Compound & Symmetry & System & Theory & Result \\
\hline
cubic perovskite strontium germanate & - & vanadium-for-Ge substitution & the study of a defect (r²SCAN, against HSE06's band edges, with one trapped carrier's self-interaction removed) & formation energy of the defect with the Fermi level at mid-gap, under growth conditions that favour it -0.91 eV \\
SbS$_{2}$ & No. 12 & Ir-for-Sb substitution (IrSb) & the study of a defect (r²SCAN+rVV10, against HSE06's band edges) & formation energy of the defect with the Fermi level at mid-gap, under growth conditions that favour it 1.57 eV \\
Sc$_{4}$Hf$_{3}$O$_{12}$ & No. 2 & Ni interstitial (Ni$_\text{i}$) & the study of a defect (r²SCAN, against HSE06's band edges) & formation energy of the defect with the Fermi level at mid-gap, under growth conditions that favour it 1.69 eV; ΔE$_{f}$ of the interstitial (E$_{F}$ at mid-gap, μ of the pure element) 1.69 eV \\
Cu$_{2}$HgGeSeS$_{3}$ & No. 8 & W-for-Cu substitution (WCu) & the study of a defect (r²SCAN, against HSE06's band edges) & formation energy of the defect with the Fermi level at mid-gap, under growth conditions that favour it 3.48 eV \\
Cd2Ge2AsP3 & C2 & interstitial Li & the study of a defect (r²SCAN, against HSE06's band edges) & formation energy of the defect with the Fermi level at mid-gap, under growth conditions that favour it 0.68 eV; ΔE$_{f}$ of the interstitial (E$_{F}$ at mid-gap, μ of the pure element) -0.61 eV \\
C$_{6}$H$_{4}$B$_{2}$N$_{2}$SeCl$_{6}$ & No. 15 & B antisite on the C site (BC) & the study of a defect (r²SCAN+rVV10, against HSE06's band edges) & formation energy of the defect with the Fermi level at mid-gap, under growth conditions that favour it 2.71 eV \\
ScAl$_{3}$N$_{4}$ & No. 8 & Ni-for-Al substitution (NiAl) & the study of a defect (r²SCAN, against HSE06's band edges) & formation energy of the defect with the Fermi level at mid-gap, under growth conditions that favour it 2.49 eV \\
Ag$_{2}$Ga$_{2}$SeS$_{3}$ & No. 5 & Ge-for-Se substitution (GeSe) & the study of a defect (r²SCAN, against HSE06's band edges) & formation energy of the defect with the Fermi level at mid-gap, under growth conditions that favour it 2.00 eV; mid-gap defect formation energy minimised over sites and allowed chemical potentials 2.00 eV \\